HSE gives 6H-SiC (space group P6_3mc) (initial space group P63mc) a calculated energy band gap of 2.97 eV. Measurements on it find a band gap of 3.05 eV (6H, approximate).
GGA-PBEsol gives LaAl3O6 (space group R3) (on the lattice of InAl3O6) a calculated energy band gap of 4.79 eV.
LDA gives GeSi2 (space group P3m1) (-1% uniaxial strain along [0001]) a calculated energy band gap of 0.41 eV.
HSE06@PBE gives orthorhombic MgZrN2 (space group Ima2) a calculated energy band gap of 1.18 eV.